Computed values

dissociation of adsorbed BHBr₂ into adsorbed BBr₂ and H on Mo(321) / harmonic transition-state theory on optB88-vdW//rev-vdW-DF2 (remark: the same calculation in rev-vdW-DF2 missed its lab check on barriers) / log₁₀ of the forward rate constant k_f (s⁻¹) at 200 °C: 7.8 / log₁₀ of the forward rate constant k_f (s⁻¹) at 300 °C: 8.8 / log₁₀ of the forward rate constant k_f (s⁻¹) at 400 °C: 9.5 / lg(k_rev/s⁻¹) at 300 °C, site-normalised, unit coverages: 9.2 / log10 of the reaction probability per incident gas molecule at 300 °C: 0.0
decomposition of surface-bound BH₃ to surface-bound BH₂ and H on Ru(0001) with 5.9 coadsorbed Cl atoms per nm², 1.02 nm² cell / harmonic transition-state theory on optB88-vdW//rev-vdW-DF2 (remark: the same calculation in rev-vdW-DF2 missed its lab check on clean surfaces' barriers) / log₁₀ of the forward rate constant k_f (s⁻¹) at 200 °C: 11.9 / log₁₀ of the forward rate constant k_f (s⁻¹) at 300 °C: 12.2 / log₁₀ of the forward rate constant k_f (s⁻¹) at 400 °C: 12.5 / lg(k_rev/s⁻¹) at 300 °C, site-normalised, unit coverages: 9.7
the reaction CH2CCCH* → CH2CC* + CH* on Rh(211) / harmonic transition-state theory on RPBE//rev-vdW-DF2 / log₁₀ of the forward rate constant k_f (s⁻¹) at 200 °C: 0.8 / log₁₀ of the forward rate constant k_f (s⁻¹) at 300 °C: 2.9 / log₁₀ of the forward rate constant k_f (s⁻¹) at 400 °C: 4.5 / lg(k_rev/s⁻¹) at 300 °C, site-normalised, unit coverages: -2.9
protonation of adsorbed acac by N2H4* to form Hacac* and NH2NH* on Ir(111), Hacac: acetylacetone (enol), acac: acetylacetonate / harmonic transition-state theory on rev-vdW-DF2 (remark: this method missed its lab check on barriers) / log10 of the forward rate constant in site⁻¹ s⁻¹ at 200 °C and unit coverages: 11.9 / log10 of the forward rate constant in site⁻¹ s⁻¹ at 300 °C and unit coverages: 12.0 / log10 of the forward rate constant in site⁻¹ s⁻¹ at 400 °C and unit coverages: 12.1 / lg(k_rev/s⁻¹) at 300 °C, site-normalised, unit coverages: 10.6